First-principles data

SCAN predicts that ordered Mg$_{0.5}$Zn$_{0.5}$O (space group P-4m2) has a hole mass (harmonic mean over directions) of 0.907 m_e.

As measured, V2AlC (P63/mmc) has a = 2.91, c = 13.19 Å (MAX phase) and a density of 4.81 g/cm³ (polycrystal). PBEsol predicts that V2AlC MAX phase (space group P63/mmc) has a lattice constant a of 2.879 Å, a lattice constant c of 13.03 Å, a density of 5.003 g/cm³ and a mean distance to the nearest neighbour of 2.177 Å.

PBE+D3 gives ordered Mg$_{0.5}$Zn$_{0.5}$Te (space group P-4m2) (-0.5% biaxial strain parallel to (001)) an electron effective mass of 0.12 electron masses.

PBEsol gives PbSiO$_{4}$ (space group I4$_{1}$md) a volume of 11 Å³ per atom.

LDA gives AlB$_{2}$P$_{2}$As (space group I-4m2) (uniaxial [001] strain of +0.5%) an energy relative to the unstrained cell of 0.254 meV/atom and a uniaxial stress, positive in tension of 1.113 GPa.

PBEsol predicts that Sc$_{2}$GaN$_{3}$ (space group I4/mmm) (uniaxial [001] strain of -4.5%) has a shear modulus (Hill average) of 147.1 GPa, a Young's modulus (Hill average) of 361.5 GPa, an elastic constant C11 of 377.5 GPa, an elastic constant C12 of 58.58 GPa and an elastic constant C13 of 165.5 GPa.

PBEsol gives wurtzite aluminum nitride (space group P6$_{3}$mc) (uniaxial [11-20] strain of +3%) an electron effective mass of 0.29 electron masses.

r2SCAN+SOC gives NbSiAs (space group P4/nmm) a density of states within about 0.2 eV of the Fermi level of 0.181 states/eV per atom.